Calculated properties

Crystal; Symmetry; System; Theory; Remark; Work function φ [eV]
rhombohedral chromium gallium carbide; R-3m; (11-20) surface, 5.7 Å thick; HSE; doubtful; 4.25
MgCu2Zn4; R-3m; (10-11) surface, 10.8 Å film; HISS; doubtful: the cells may differ in a second way, such as a distortion that only some of them made, so their differences needn't come from the stated change; 4.24